Simulation summary

compound & method & W_sep [J/m2] \\
\hline
HfN/HfO2 (1.8 nm)/SiO2 (0.7 nm) with 1 N in the oxygen plane & PBEsol rigid separation & 5.43 \\